* CuIn₂La (space group Cmcm, #63): DFT-PBEsol (remark: without LO-TO splitting) top zone-centre optical mode 169 cm^-1
* Cd₂Mg₃O₇Zn₂ (space group Cm, #8): DFT-HSE06 calculated widest gap in the density of states around E_F 2.330 eV, calculated HOMO-LUMO gap 2.330 eV
* Y3AsS2 (space group P-3m1), (11-20) surface, 3.9 Å film: DFT-PBEsol surface formation energy 1.22 J m⁻²
* Mg14AgIn (space group P4/mmm), neutral Mg vacancy (site 4 of 5), 32-atom cell: DFT-PBEsol electronic density of states near the Fermi level (within about 0.4 eV) 0.445 states/eV per atom
* ScTi₃ (0 0 1) surface (space group Pmmn, #59), 20.9 Å film: DFT-HSE06 calculated E_g 0.00 eV
* AlAsIn₂P₂ (space group P3m1, #156), point defect Cd_In (site 1 of 4), 1 in 16: DFT-HSE06 calculated HOMO-LUMO gap 0.000 eV
* Ca₂Cl₅Rb (1 0 0) surface (space group Immm, #71), 4.2 Å film: DFT-PBEsol IP 6.66 eV
* Pt₃Ti₅ (space group P-4m2, #115), point defect Co_Pt (12-fold site), 1 in 12: DFT-HSE06 substitution energy 2.67 eV
* Co₂CuNbTi (space group Pmc2₁, #26): SOGGA electronic density of states near the Fermi level (within about 0.4 eV) 0.860 states/eV per atom
* Fe₂NbTi₃ (1 1 0) surface (space group P4/mmm, #123), 4.1 Å film: DFT-HSE06 electronic density of states near the Fermi level (within about 0.2 eV) 0.752 states/eV per atom
* AgAu₂InMg₂Y₃ (space group Cm, #8), point defect Pt_Au, 1 in 6: WC (remark: doubtful: it includes the strain energy of another functional's geometry) substitution energy -0.72 eV
* Hf₃S₄Se₄Ti (space group Cm, #8), freestanding sheet, 2 layers: HSE03 IP 6.08 eV
* La₅Sb₆Y (0 1 0) surface (space group C2/m, #12), 20.4 Å film: DFT-r2SCAN calculated E_g 0.00 eV
* ZrRhZnIn (space group F-43m), (110) surface, 6.9 Å film: r2SCAN+SOC calculated E_g 0.00 eV
* Al₂As₄In₅Sb₃ (space group Cm, #8), point defect Ga_Al (next to 3 As and 1 Sb), 1 in 6: DFT-PBEsol substitution energy 0.21 eV
* HfMoSn2Se8 (space group C2/m), sheet, 1 layer: DFT-HSE06 (remark: not the ground state; doubtful: it includes the strain energy of another functional's geometry) formation energy -0.63 eV per atom